DFT results

Formula, Space group, Case, Theory, Result
zircon-type LuVO4, I41/amd, "(100) surface, ending in O over LuVO2", r2SCAN, change in distance of the outermost O atoms from the slab midplane on relaxation -0.06 angstrom
copper diphosphide (CuP2), P21/c, "(100) facet, Cu termination above P", r2SCAN, change in distance of the outermost Cu atoms from the slab midplane on relaxation -0.28 angstrom
Sr2LaTa3O11(001) surface, Immm, Sr termination above 2 O, r2SCAN, change in distance of the outermost Sr atoms from the slab midplane on relaxation -0.69 angstrom
CuCr2O6(01-1) surface, P-1, O termination above Cr, r2SCAN, change in distance of the outermost O atoms from the slab midplane on relaxation -0.07 angstrom
Zr6FeGa2(0001) surface, P-62m, half a plane of Zr3Fe termination above Zr3Ga2, r2SCAN, change in distance of the outermost Zr atoms from the slab midplane on relaxation -0.22 angstrom; change in distance of the outermost Fe atoms from the slab midplane on relaxation -0.10 angstrom
BaTi8O16, P-1, "(010) surface, ending in half a plane of Ba over 2 O", r²SCAN+U, change in distance of the outermost Ba atoms from the slab midplane on relaxation -0.48 angstrom
Sr2C3(010) surface, Fdd2, Sr termination above C, r2SCAN, change in distance of the outermost Sr atoms from the slab midplane on relaxation -0.11 angstrom
Cr3Si-type Mo3Sn(110) surface, -, half a plane of Sn termination above Mo, r2SCAN, change in distance of the outermost Sn atoms from the slab midplane on relaxation 0.08 angstrom